{"formula": "Ni2SbAs", "sg": "Pbcm", "xc": "r²SCAN", "Drude plasma frequency [eV]": 5.66, "Fermi-surface rms average of vF [×10⁵ m/s]": 6.48, "λ × ρ0 [×10⁻¹⁶ Ω m²]": 10.7, "lowest free-carrier plasma energy [eV]": 5.59, "highest plasma frequency ωp in any direction [eV]": 5.70, "figure of merit ρλ along the optimal transport axis [×10⁻¹⁶ Ω m²]": 10.2}
{"formula": "Ti8NiRh3", "sg": "P4/mmm", "xc": "r²SCAN", "Drude plasma frequency [eV]": 3.61, "Fermi-surface rms average of vF [×10⁵ m/s]": 3.99, "λ × ρ0 [×10⁻¹⁶ Ω m²]": 15.4, "lowest free-carrier plasma energy [eV]": 2.29, "highest plasma frequency ωp in any direction [eV]": 4.12, "figure of merit ρλ along the optimal transport axis [×10⁻¹⁶ Ω m²]": 11.9}
{"formula": "MgRu2Sn", "sg": "Fm-3m", "xc": "r²SCAN", "Drude plasma frequency [eV]": 6.48, "Fermi-surface rms average of vF [×10⁵ m/s]": 5.54, "λ × ρ0 [×10⁻¹⁶ Ω m²]": 7.07, "current spin polarization [%]": -7}
{"formula": "MgNiCu14", "sg": "Amm2", "xc": "r²SCAN", "Drude plasma frequency [eV]": 5.94, "Fermi-surface rms average of vF [×10⁵ m/s]": 7.29, "λ × ρ0 [×10⁻¹⁶ Ω m²]": 11.1, "lowest free-carrier plasma energy [eV]": 5.16, "highest plasma frequency ωp in any direction [eV]": 6.38, "figure of merit ρλ along the optimal transport axis [×10⁻¹⁶ Ω m²]": 9.70}
{"formula": "Sr6MgIn5", "sg": "Immm", "xc": "r²SCAN", "Drude plasma frequency [eV]": 3.85, "Fermi-surface rms average of vF [×10⁵ m/s]": 6.26, "λ × ρ0 [×10⁻¹⁶ Ω m²]": 23.0, "lowest free-carrier plasma energy [eV]": 3.59, "highest plasma frequency ωp in any direction [eV]": 4.02, "figure of merit ρλ along the optimal transport axis [×10⁻¹⁶ Ω m²]": 21.1}
{"formula": "NbPd12Ga3", "sg": "P4/mmm", "xc": "r²SCAN", "Drude plasma frequency [eV]": 3.08, "Fermi-surface rms average of vF [×10⁵ m/s]": 3.13, "λ × ρ0 [×10⁻¹⁶ Ω m²]": 18.4, "lowest free-carrier plasma energy [eV]": 2.27, "highest plasma frequency ωp in any direction [eV]": 3.41, "figure of merit ρλ along the optimal transport axis [×10⁻¹⁶ Ω m²]": 16.1}
{"formula": "V2FeB2", "sg": "P4/mbm", "xc": "r²SCAN", "Drude plasma frequency [eV]": 2.89, "Fermi-surface rms average of vF [×10⁵ m/s]": 2.75, "λ × ρ0 [×10⁻¹⁶ Ω m²]": 17.6, "lowest free-carrier plasma energy [eV]": 2.79, "highest plasma frequency ωp in any direction [eV]": 3.08, "figure of merit ρλ along the optimal transport axis [×10⁻¹⁶ Ω m²]": 15.2}
{"formula": "Co3Pt13", "sg": "Amm2", "xc": "r²SCAN", "Drude plasma frequency [eV]": 4.66, "Fermi-surface rms average of vF [×10⁵ m/s]": 3.57, "λ × ρ0 [×10⁻¹⁶ Ω m²]": 10.2, "lowest free-carrier plasma energy [eV]": 4.12, "highest plasma frequency ωp in any direction [eV]": 5.22, "figure of merit ρλ along the optimal transport axis [×10⁻¹⁶ Ω m²]": 7.90}